Calculated properties

the study of adsorption in HSE06+D4 (starting from r2SCAN's structures) predicts that L12 Pd3La(111) (space group Pm-3m) has an E_ads(H) from HSE06+D4 of -1.02 eV, a CO adsorption energy (HSE06+D4) of -1.66 eV and a hydrogen adsorption energy minus CO adsorption energy from HSE06 with the D4 dispersion correction of 0.64 eV. the study of adsorption in HSE06+D4 (starting from r2SCAN+rVV10's structures) predicts that Nb5SbSe3(10-1) (space group Cm) (remark: on one of two sides that nearly tie) has an E_ads(H) from HSE06+D4 of -0.12 eV. the study of adsorption in HSE06+D4 (starting from r2SCAN's structures) predicts that InAgZr(001) (space group Pnma) has an E_ads(H) from HSE06+D4 of -0.36 eV, an OH adsorption energy (HSE06+D4) of -0.12 eV and a hydrogen adsorption energy minus OH adsorption energy from HSE06 with the D4 dispersion correction of -0.24 eV. the study of adsorption in HSE06+D4 (starting from r2SCAN's structures) gives SnAl2ZnAs4(102) (space group I-42m) (slab: large) an E_ads(H) from HSE06+D4 of -0.17 eV.